Computed values

TlCu2PSe3 in P213 / r2SCAN+rVV10 / ρ 5.63 g/cm³ / energy above the convex hull of competing phases 130 meV atom⁻¹ / energy of cohesion 3.33 eV atom⁻¹
Li2Sc3Zr5N9 in P2/m / r²SCAN / modulus of rigidity (G) 159 GPa / Young modulus 381 GPa
(112) MgPt2Sn3 surface in I-42d / GGA-PBEsol / specific surface energy 0.82 J/m2
Mg12Be2S13 in R-3 / a learned potential, on a structure that the potential relaxed and DFT didn't / MLIP-relaxed volume (no DFT relaxation) 16.79 Å³ per atom / formation energy from a machine-learning potential on its own relaxed structure without DFT relaxation -1.532 eV atom⁻¹ / MLIP energy above competing phases (MLIP-relaxed structure, no DFT relaxation) 112 meV atom⁻¹
Nb2F5 in Im-3m / HSE / calculated direct band gap 1.84 eV
Na6HfSn2S9 in C2/m, (30-1) surface / r2SCAN+rVV10 / ionization potential 5.57 eV
(20-21) Li2HgSn2F12 surface in P312 / r2SCAN+rVV10 / specific surface energy 0.62 J/m2
TaRuTe4 in C2/m, non-spin-polarized / r²SCAN / V/N 27.6 Å³ per atom
(109) Zr6Pd2Ag surface in I4/mmm / r²SCAN / workfunction 3.86 eV
(100) PbHf7Zr8O32 surface in I-42m / r²SCAN / specific surface energy 2.10 J/m2
K3Sc3PoSe5 in P-62m / HSE / calculated direct band gap 2.40 eV / calculated E_gap with SO coupling 1.65 eV
WPt3 in C2/m / r²SCAN / heat of formation -0.28 eV atom⁻¹
(010) Sc3Se4 surface in Cmmm / r²SCAN / workfunction 4.19 eV
TlTaF6 in Ia-3 / r²SCAN / V/N 18.0 Å³ per atom
BaMgAl4CSe6 in F-43m / r²SCAN / calculated direct band gap 2.42 eV
MoPo2O7 in P21/c / r²SCAN / heat of formation -1.48 eV atom⁻¹
(010) Ta2NbCo3Si3 surface in Imm2, non-spin-polarized / r²SCAN (remark: may be polar) / specific surface energy 2.95 J/m2
Nd2MgHfO6 in P21/c / r2SCAN, of the electrons alone, at long wavelengths / refractive index anisotropy (Δn) 0.059 / RI 2.054
HfSnSe4 in Pmc21 / r2SCAN+rVV10 / V/N 26.1 Å³ per atom
MgCdZnAs2 in P42/nmc / r²SCAN / magnetization M 0.00 Bohr magnetons per atom
Li2Cd3S4 in P42/nmc / r2SCAN+rVV10 / heat of formation -1.00 eV atom⁻¹
WCo2Ru in Cmcm / r²SCAN / heat of formation 0.04 eV atom⁻¹
(215) W4Mo surface in I4/mmm / r²SCAN / specific surface energy 3.59 J/m2
Cs2BeAlTiO4(AsO4) in P21 / r²SCAN / modulus of rigidity (G) 24 GPa / Young modulus 60 GPa